First-principles data

At the r²SCAN level, MgRhSb (space group F-43m) shows a relative mass loss Δm/m$_0$ for the first Mg removal step of 4.9 %.